First-principles data

r2SCAN+rVV10 gives ordered CdSe0.5Te0.5 [No. 115] (remark: doubtful: it includes the strain energy of another functional's geometry) an energy difference ΔE with respect to the P-3m1 phase of -95.73 meV/atom. DFT-LDA gives TaNbC2 [R-3m] (remark: doubtful: it includes the strain energy of another functional's geometry) an energy difference ΔE with respect to the P-3m1 phase of -2.47 meV/atom. r2SCAN+D3(BJ) gives copper iodide [No. 225] an energy difference ΔE with respect to the P-3m1 phase of 206.1 meV/atom. TPSS predicts that zinc blende Si0.5Sn0.5 (remark: doubtful: it includes the strain energy of another functional's geometry) has an energy difference ΔE with respect to the P-3m1 phase of -92.93 meV/atom. PET-OMAD-S (machine-learned potential) gives MoIr [P-6m2] an energy difference ΔE with respect to the P-3m1 phase of -296.1 meV/atom. GFN1-xTB (tight binding) predicts that BiTe [P63/mmc] (started as NiAs type) has an energy difference ΔE with respect to the P-3m1 phase of 227.6 meV/atom.